| compound | symmetry | theory | result |
|---|---|---|---|
| TiCuAl₂ | Fm-3m, no. 225 | PBEsol | elastic tensor component C44 44.33 GPa; Poisson's ratio (Hill) 0.400 |
| Sc₂CaSnO₆ | R3, no. 146 | MACE-MPA-0 (machine-learned potential) | elastic tensor component C44 68.15 GPa; Poisson's ratio (Hill) 0.296; longitudinal wave velocity of the polycrystalline aggregate 7.299 km s⁻¹; vt (polycrystal) 3.930 km s⁻¹; Debye temperature derived from elastic moduli 557.5 K |
| Ga₂AlAsBi₂ | P3m1, no. 156 | PET-MAD-S 1.6 (machine-learned potential) | elastic tensor component C44 25.97 GPa; Poisson's ratio (Hill) 0.260; longitudinal wave velocity of the polycrystalline aggregate 3.671 km s⁻¹; vt (polycrystal) 2.091 km s⁻¹; Debye temperature derived from elastic moduli 225.1 K |
| In2Al2PBi3 | P3m1 | SOGGA | elastic tensor component C44 15.37 GPa; Poisson's ratio (Hill) 0.321; longitudinal wave velocity of the polycrystalline aggregate 3.355 km s⁻¹; vt (polycrystal) 1.721 km s⁻¹; Debye temperature derived from elastic moduli 182.3 K |
| TiNb₂Mo₃ | P4/mmm, no. 123 | PET-OMAD-S (machine-learned potential) | elastic tensor component C44 24.91 GPa; Poisson's ratio (Hill) 0.401; longitudinal wave velocity of the polycrystalline aggregate 5.125 km s⁻¹; vt (polycrystal) 2.084 km s⁻¹; Debye temperature derived from elastic moduli 278.9 K |
| In₄TeSeS₂ | R3m, no. 160 | PET-MAD-S 1.6+D3(BJ) (machine-learned potential) | elastic tensor component C44 10.38 GPa; Poisson's ratio (Hill) 0.277 |
| CsAuS₂ | P4/mbm, no. 127 | PET-MAD-S 1.6+D3(BJ) (machine-learned potential) | elastic tensor component C44 14.64 GPa; Poisson's ratio (Hill) 0.288; longitudinal wave velocity of the polycrystalline aggregate 2.966 km s⁻¹; vt (polycrystal) 1.618 km s⁻¹; Debye temperature derived from elastic moduli 175.5 K |
| YPt₃Ge | P4mm, no. 99 | PET-MAD-S 1.6 (machine-learned potential) | elastic tensor component C44 33.58 GPa; Poisson's ratio (Hill) 0.332; longitudinal wave velocity of the polycrystalline aggregate 3.696 km s⁻¹; vt (polycrystal) 1.852 km s⁻¹; Debye temperature derived from elastic moduli 233.1 K |
| PtNi₂Zn | I-4m2, no. 119 | MACE-MPA-0 (machine-learned potential) | elastic tensor component C44 93.24 GPa; Poisson's ratio (Hill) 0.341; longitudinal wave velocity of the polycrystalline aggregate 4.706 km s⁻¹; vt (polycrystal) 2.311 km s⁻¹; Debye temperature derived from elastic moduli 330.6 K |
| LaAgW2O8 | I-4 | PBEsol | elastic tensor component C44 14.67 GPa; highest zone-center phonon frequency of the computed cell 903.3 cm⁻¹; Poisson's ratio (Hill) 0.378; longitudinal wave velocity of the polycrystalline aggregate 3.818 km s⁻¹; vt (polycrystal) 1.691 km s⁻¹; Debye temperature derived from elastic moduli 237.5 K |
| Ti₂Pd₂GeSi | R3m, no. 160 | SevenNet-l3i5 (machine-learned potential) | elastic tensor component C44 35.11 GPa; Poisson's ratio (Hill) 0.373; longitudinal wave velocity of the polycrystalline aggregate 5.375 km s⁻¹; vt (polycrystal) 2.417 km s⁻¹; Debye temperature derived from elastic moduli 313.6 K |
| PbGe₁₃ | I-4m2, no. 119 | PET-OMat-S (machine-learned potential) | elastic tensor component C44 43.08 GPa; Poisson's ratio (Hill) 0.230; longitudinal wave velocity of the polycrystalline aggregate 4.249 km s⁻¹; vt (polycrystal) 2.517 km s⁻¹; Debye temperature derived from elastic moduli 282.9 K |